GGA-PBE run on Mg6SnZnO8 (C2/m) finished: bulk modulus B0 = 138 GPa
PET-MAD-S 1.6 (machine-learned potential) run on WMo3N4 (P-3m1) finished: Hill shear modulus = 156.8 GPa, Young's modulus E in the Hill approximation = 396.5 GPa, elastic modulus C11 = 460.9 GPa, elastic modulus C12 = 191.1 GPa, elastic modulus C13 = 163.1 GPa, elastic modulus C33 = 575.3 GPa
LDA run on Zr2S3Te (P3m1), neutral Zr vacancy (3-fold site), 24-atom cell (remark: doubtful) finished: density of states within about 0.4 eV of the Fermi energy = 0.248 states/eV per atom
LDA run on InGaSeTe (Cm), isolated sheet, number of layers: 1 finished: ΔEf = -0.35 eV/atom
HSE06@PBE run on ordered Ge0.5Si0.5O2 (010) surface (Cmmm), t_film = 15.3 Å finished: electron affinity χ = 4.84 eV
GGA-PBEsol run on Nb3Sn, film with its surfaces parallel to the (111) planes, thickness ~7 Å, Au replacing the outermost Sn atoms finished: work function Φ = 4.67 eV
GGA-PBE run on CaV2O6 (110) surface (C2/m), t_film = 6.8 Å finished: electron affinity χ = 4.66 eV
WC run on ordered Zr0.5Ti0.5C (R-3m), tungsten dopant on a titanium site (WTi), 25% W substitution finished: density of states within about 0.4 eV of the Fermi energy = 0.265 states/eV per atom
SevenNet-l3i5+D3(BJ) (machine-learned potential) run on Sn3PbO4 (I4mm) finished: ΔEf = -1.33 eV/atom
PET-OMat-S (machine-learned potential) run on WGe2 (I4/mmm), neutral W vacancy, 27-atom cell, W-rich finished: formation energy E_f = 1.55 eV
GGA-PBEsol run on PtPdTe4 (C2/m) finished: density of states within about 0.2 eV of the Fermi energy = 0.454 states/eV per atom
GGA-PBEsol run on YRu3Si2 (P6/mmm) finished: calculated VBM–CBM gap = 0.00 eV
GGA-PBE run on ordered Sn0.5Si0.5O2 (C2) finished: ΔEf = -2.04 eV/atom
r²SCAN run on SnGeO4 (P-421m) finished: a = 4.589 angstrom, c = 6.099 angstrom
GGA-PBE run on In4Al3GaAs4Sb4 (R3m) finished: volume = 29.8 Å³ per atom
r²SCAN run on Ti3Pt2Pd3Si8 (Pm), neutral platinum antisite on the palladium site (PtPd) (6-fold site), supercell size: 32 atoms, reference: pure elements (remark: doubtful: it includes the strain energy of another functional's geometry) finished: formation energy E_f = -0.43 eV